gas-phase reaction MoF6 + Si(CH3)(OSiH3)3 → Mo(CH3)F5 + SiF(OSiH3)3, second reactant: a molecular model of a methyl; surface modeled: a low-k organosilicate by ωB97X-D3(BJ) => entropy of reaction at 298 K and 1 bar 19.1 J/(mol K), ZPE contribution to the enthalpy of reaction 2.6 kJ/mol
amorphous SiBCN with 8 at.% H (Si₂₈B₂₄N₅₄C₈H₁₀ model), reaction B-N + NH3 → B-NH2 + H-N of one molecule with one B-N bond, at one 1.46 Å bond picked for a low transition state, with the attacked B bonded to 1 N and 2 C, and the leaving N to 1 B and 2 Si at angles of 98° and 130° to the bond, before the molecule comes by r2SCAN+rVV10 (remark: the glass is a bond-switching model) => attacked-B Bader charge 1.93 e, net Bader charge on the departing N -2.31 e
SrSnO₃ (perovskite), (111) film at 0% biaxial strain, space group Pnma, pseudocubic axes a ≤ b ≤ c, single domain at 0 K and fixed strain by r2SCAN+rVV10 with PBEsol's Born charges and ε∞ (remark: not checked against measurements) => large-signal εr (E ⊥ film plane, ±1 MV/cm) 16.9, out-of-plane induced polarization at 1 MV/cm 1.40 μC/cm2, stored energy density at an out-of-plane field of 1 MV/cm 0.70 J/cm³
dissociative electron attachment to gas-phase CHF₂OCH₃ forming CH₃⁻ and CHF₂O, parent molecule: difluoromethyl methyl ether by ωB97M-V//ωB97X-D3(BJ) (remark: not checked against measurements) => thermodynamic threshold energy at 0 K 3.83 eV